First-principles data

Calculations on a surface Mo atom (bonded to O and 10 Mo, and to O of the adsorbate; 1.1 Å below the adsorbate-free surface's top heavy atom; one of 2 alike) beside reacted SiMe3(OEt) (split into C3H9Si (on O) and C2H5O (on Mo)) on Mo(110), with half a layer of O in threefold hollows (2×1) (coverage 0.89 per nm²) with RPBE ΔSCF on r2SCAN+rVV10 geometries (remark: its lab check passed, but had no case like this; other products may be lower) yield a binding energy of the Mo 3d5/2 photoemission line (zero at the Fermi level, calibrated using one measured line) of 228.10 eV and an EB(Mo 3d5/2) − EB(substrate Mo 3d5/2) of 0.21 eV.